compound, space group, system, theory, remark, result
the reaction CH3NCHC* → CH2NCHC* + H* on Co/Si-terminated CoSi(100), -, -, optB88-vdW//rev-vdW-DF2, not checked against measurements, reaction energy for separately adsorbed reactants and products 0.94 eV
amorphous HfO2 with 6.7 OH per nm², -, "inhibitor layer of benzotriazole (bound by benzotriazole + OH* → C6H4N3* + H2O), 1.19 nm² cell", HSE06-D3(BJ)//r²SCAN+rVV10, r2SCAN+rVV10 missed its lab check on layers' densities and losses; one patch of a glass that a learned potential made, reaction energy per added molecule from 0 to 0.8 per nm² -0.64 eV; reaction energy per added molecule from 0.8 to 1.7 per nm² -0.44 eV; reaction energy per added molecule from 1.7 to 2.5 per nm² -0.87 eV; reaction energy per added molecule from 2.5 to 3.3 per nm² -0.43 eV; reaction energy per added molecule from 3.3 to 4.2 per nm² -0.19 eV; reaction energy per added molecule from 4.2 to 5 per nm² 0.93 eV
the reaction cyclo[CCHCHCHCH]* → CHCHCHCHC* on Rh(111), -, -, r²SCAN+rVV10//rev-vdW-DF2, the same calculation in rev-vdW-DF2 missed its lab check; the slab's lower magnetic state isn't used, "forward barrier Ea,fwd, referenced to the adsorbed reactant 0.87 eV"
MoO₃/Mo(110) adsorption system, -, -, rev-vdW-DF2, "some starts fell apart, so it may be short-lived", minimum Mo(ads)-Mo(surf) bond distance 2.50 Å; shortest adsorbate-to-substrate O–Mo bond distance 2.10 Å; longest molybdenum-oxygen bond length in the adsorbate 2.19 Å
gaseous CClBr, -, name: bromochloromethylene, PBE0-D3(BJ)//ωB97X-D3(BJ), not checked against measurements, VEA 1.51 eV; adiabatic electron affinity 1.86 eV; E(neutral) − E(anion) at the anion's equilibrium geometry 2.22 eV
homogeneous gas reaction in which Ru(C₆H₆) oxidatively adds H₂O to afford RuH(C₆H₆)(OH), -, -, PBE0-D3(BJ)//ωB97X-D3(BJ) (ωB97X-V for some structures), the same calculation in ωB97M-V missed its lab check on activation energies, "ΔH‡ (298 K, singlet path, vs. separated reactants) 24.9 kJ mol⁻¹"
transformation of Si(OH)₃(CH₃) plus HF into CH₄ plus SiF(OH)₃ under aqueous conditions, -, "in pure water, 1 M undissociated molecules, continuum solvation only", PBE0-D3(BJ)/SMD//B3LYP-D4, checked against only a few measurements; the continuum hydrates HF too weakly, Gibbs free energy change for the reaction at 25 °C -126.5 kJ mol⁻¹
a-In–Ga–Zn–O with cation ratio In:Ga:Zn = 1:3:2, -, "O atom (bonded to 1 In, 2 Ga and 1 Zn; to 1 In, 1 Ga and 1 Zn without the defect; 2.45 Å from the defect) at interstitial H (charge -1; as H on metal; nearest metals Zn at 1.8 Å, In at 1.9 Å, Ga at 2.7 Å, In at 3.2 Å and Ga at 3.2 Å)", HSE06 on r²SCAN geometries, such values missed their lab check; a learned potential made the glass; usually not the lowest form at this charge, C_Q(¹⁷O) -1.53 MHz
germanium (Ge), -, "substitutional Zr, energetically preferred configuration in each charge state", DD-r²SCAN, -, "relaxation volume ΔV_rel of the 0 charge state 6.4 Å^3; formation energy sensitivity to equibiaxial tensile strain in the (001) plane for the defect with charge 0, ∂E_form/∂ε -38 meV/%; lowest slope of formation energy vs. tensile strain among defect orientations, uniaxial stress along [110], charge 0 -70 meV/%; maximum ∂E_form/∂ε over orientations, uniaxial tension along [110] with lateral relaxation, charge state 0 32 meV/%"
β-Si3N4(0001) with 6.0 NH2 and 6.0 NH per nm², -, "reaction Ru(dmbd)(CO)3 → Ru(dmbd)(CO)2* + CO (neutral ligand's displacement; dmbd = 2,3-dimethylbutadiene), 1.50 nm² cell", RPBE//r²SCAN+rVV10, not checked against measurements, "precursor-state adsorption energy before reaction (negative = bound) 0.30 eV; reaction energy after desorption of the gaseous product, relative to the separated reactants 1.55 eV; energy of the adsorbed products relative to the separated reactants, before desorption 1.88 eV; desorption energy of the volatile product -0.33 eV"
homogeneous gas-phase silylation step AlCl₃ + Si₂H₆ → Al(SiH₃)Cl₂ + SiH₃Cl, -, -, ωB97M-V//ωB97X-D3(BJ), "not checked against measurements; part of the path wasn't followed, so the barrier may be higher", "ΔH‡ (298 K, singlet path, vs. separated reactants) 112.7 kJ mol⁻¹"
clean Cu(111), -, "reaction HfCp(NMe2)3 → C11H22HfN3* + H* (by C-H scission; HfCp(NMe2)3 = (cyclopentadienyl)tris(dimethylamido)hafnium) at a full inhibitor layer of 1,2,4-triazole (bound by triazole → C2H2N3* + ½ H2; 5.4 per nm²), 1.48 nm² supercell", r²SCAN+rVV10, "an unconfirmed saddle; the inhibitors move aside, over an unknown barrier", "qB(reacting Cu, TS) from Bader charge analysis 0.06 e; qB(reacting C, TS) from Bader charge analysis 0.58 e; qB(reacting H, TS) from Bader charge analysis -0.17 e"
Ta(NMe2)5 adsorbed on bare anatase TiO2(101), -, "not dissociated, surface concentration 0.52E14 cm-2", RPBE-D3//r²SCAN+rVV10, not checked against measurements, E_ads (negative for stable adsorption) -1.26 eV
CsCl-type RuSi(110) + 1 adsorbed N atom per cell, -, slab cell with in-plane area A = 96 Å^2, LAK + Boltzmann transport, the same calculation in r2SCAN missed its lab check on pure metals; a wider cell would probably scatter more, "degree of diffuse electron scattering, 1 - p (0 when purely specular) 0.441; direction-averaged (ρ − ρ_bulk)·d per surface of a thick film 14.26 μΩ cm nm; (ρ − ρ_bulk)·d per surface of a thick film, current parallel to [001] 9.91 μΩ cm nm; (ρ − ρ_bulk)·d per surface of a thick film, current parallel to [11̄0] 18.70 μΩ cm nm; diffuse scattering cross-section per defect, σ_diff 14.4 Å²; added resistivity × thickness versus the clean surface, scaled to one defect per nm² 4.66 μΩ cm nm"
molybdenum phosphide (MoP), P6̄m2, "substrate-free layer, 1.12 nm thick, parallel to the (101̄0) plane, [0001] transport at 300 K, asymmetrically terminated film of 8 atomic planes, P-terminated top side decorated with ordered N adatoms at an areal density of 9.7 nm⁻²", DFT-r2SCAN, not checked against measurements; the adsorbed layer is unstable against desorbing as molecules, ballistic Landauer conductance per width 8.56 G₀/nm; ballistic Landauer conductance per cross-sectional area G/A 0.592 ×10¹⁵ S/m²; per-area ballistic conductance ratio (G/A)/(G/A)_bulk 0.806; ratio of electrical conductivity to that of the bulk for a common constant relaxation time 0.742; ballistic conductance normalised by that of the bare film for the same transport direction 1.06
ZnInGaO4, R3m, "Ge on Zn's site, ordered model, charge +2, no free-carrier scattering, 1e20 defects/cm³", PBEsol (partly with r²SCAN force constants) + T-matrix and Boltzmann transport, "the same calculation in r2SCAN missed its lab check on dopants that give free carriers; the defect's scattering is probably a little low; the real, disordered material conducts heat much less well", mean phonon-defect scattering rate at 0.5 THz (force-constant perturbation only) 0.030 ns⁻¹; mean phonon-defect scattering rate at 1 THz (force-constant perturbation only) 0.52 ns⁻¹; mean phonon-defect scattering rate at 1.5 THz (force-constant perturbation only) 3.4 ns⁻¹; mean phonon-defect scattering rate at 2 THz (force-constant perturbation only) 27 ns⁻¹; mean phonon-defect scattering rate at 3 THz (force-constant perturbation only) 32 ns⁻¹; mean phonon-defect scattering rate at 4 THz (force-constant perturbation only) 59 ns⁻¹
non-polar orthorhombic HfO₂ (space group Pbcn) doped with 6.25 cat.% Gd and charge-balanced by oxygen vacancies on 1.56% of oxygen sites, -, "cell and ions relaxed to zero stress, single Hf₃₀Gd₂O₆₃ SQS cell", DFT-PBEsol, not checked against measurements, "min(apc, bpc, cpc) 4.963 Å; middle pseudocubic lattice parameter 5.200 Å; largest pseudocubic lattice parameter 5.654 Å"
"initially bare (101̄0) surface of wurtzite ZnO, with 3.0 nm⁻² O each replaced by 2 F", -, 1.34 nm² surface cell, r²SCAN+rVV10, -, mean Bader charge of added F bonded to 3 Zn -0.78 e; mean F-Zn bond length for added fluorine bonded to 3 Zn 2.034 Å
SiH₃ adsorbed at the bare (0001) face of α-Al₂O₃, -, "not dissociated, surface concentration 0.73E14 cm-2", rev-vdW-DF2//r²SCAN+rVV10, "not checked against measurements; at best metastable, as a reacted form is lower in r2SCAN+rVV10", E_ads (negative for stable adsorption) -0.96 eV
MgZr₂, R3̄m, r²SCAN geometry, r²SCAN + SOC, -, "product of bulk resistivity and electron mean free path for current along a, with constant mean free path 14.8 ×10⁻¹⁶ Ω m²; product of bulk resistivity and electron mean free path for current along c, with constant mean free path 99.4 ×10⁻¹⁶ Ω m²; ρ0λ from the directionally averaged conductivity in the constant-mean-free-path approximation 20.6 ×10⁻¹⁶ Ω m²"
"Pca2₁ Hf₀.₅Zr₀.₅O₂ with 3.12% Mg on cation sites, compensated by vacancies on 1.56% of O sites", -, "(001) layer strained biaxially by -3%, random alloy modelled by a single Zr₁₆Hf₁₅MgO₆₃ SQS, no domain walls, long axis as 1 and polarization direction as 3, fluorite taken as the nonpolar reference", DFT (LDA), not checked against measurements, stiffness coefficient C11 460 GPa; stiffness coefficient C22 399 GPa; stiffness coefficient C33 442 GPa; stiffness coefficient C23 172 GPa; stiffness coefficient C13 160 GPa; stiffness coefficient C12 236 GPa
gas-phase reaction e + TiCl₂(OH)₂ → OH⁺ + TiCl₂(OH) + 2e, -, -, PBE0-D3(BJ)//ωB97X-D3(BJ), not checked against measurements, thermochemical threshold at 0 K 17.22 eV
a-In–Ga–Zn–O with cation ratio In:Ga:Zn = 1:1:2, -, "Zn atom (bonded to 4 O; 3.34 Å from the defect) at an O vacancy (charge +2; the missing O was bonded to 1 In and 3 Zn; nearest metals Zn at 2.0 Å, Zn at 2.0 Å, Zn at 2.3 Å, In at 2.4 Å and In at 3.3 Å)", HSE06 on r²SCAN geometries, such values missed their lab check; a learned potential made the glass; includes a lasting rearrangement of the glass, ⁶⁷Zn quadrupolar coupling constant C_Q 21.6 MHz
the gas-phase dissociative ionization e⁻ + SiH(NMe2)2 → Si(NMe2)2 + H⁺ + 2 e⁻, -, -, B2GP-PLYP-D3(BJ)//ωB97X-D3(BJ), not checked against measurements, thermochemical threshold at 0 K 15.41 eV